First-principles data

Compound, System, Theory, Remark, "Base-10 logarithm of the reaction rate in s⁻¹ per unoccupied site, starting from the gaseous reactant at 1 Torr and 25 °C", "Base-10 logarithm of the reaction rate in s⁻¹ per unoccupied site, starting from the gaseous reactant at 1 Torr and 250 °C", "Base-10 logarithm of the reaction rate in s⁻¹ per unoccupied site, starting from the gaseous reactant at 1 Torr and 600 °C"
a-SiO2 (1.4 free OH nm⁻²), "etch step (*O)2SiF2 + HCl(g) → (*O)SiClF2 + *OH (HCl breaking the Si-O back bond; once the site has reacted with 1 HF), at the Si atom initially bonded to two F (1.58, 1.58 Å) and two O (1.59, 1.60 Å), 1.60 Å bond cleaved, 1.45 nm² surface cell", transition-state theory on RPBE//r2SCAN+rVV10, "r2SCAN+rVV10 missed its lab check on barriers; one patch of a glass that a learned potential made; one site of one small amorphous model; the surface is metastable, as it has a lower form", -21.6, -11.3, -5.8